Al2W9Si [No. 71] by r2SCAN → net magnetic moment μ 0.0 μ_B/atom
BaK2I4 [No. 122] by r2SCAN+rVV10 → net magnetic moment μ 0.0 μ_B/atom
Sn5Rh6B2 [No. 189] by r2SCAN → net magnetic moment μ 0.0 μ_B/atom
Mg3CaSiN4 [No. 88] by r2SCAN → net magnetic moment μ 0.0 μ_B/atom